Computed values

transition-state theory on rev-vdW-DF2//r2SCAN+rVV10 (no better than guessing on published processes) run on pristine TiN(100) against an amorphous SiO₂ surface carrying 4.1 OH groups per nm², initial uptake of HfCl4 after the inhibitor butanethiol (100 Pa; a full layer wherever it stays), precursor at 10 Pa (remark: this method missed its lab check on sticking probabilities; first steps on ideal surfaces, not a film's selectivity; one patch of a glass that a learned potential made; the slab has a lower form; this approach missed its lab check on selectivity; uptake on TiN(100) is rough) finished: log10 of the uptake rate ratio, TiN(100) versus SiO₂, 150 °C = -34.4, log10 of the uptake rate ratio, TiN(100) versus SiO₂, 250 °C = -28.4, log10 of the uptake rate ratio, TiN(100) versus SiO₂, 350 °C = -24.6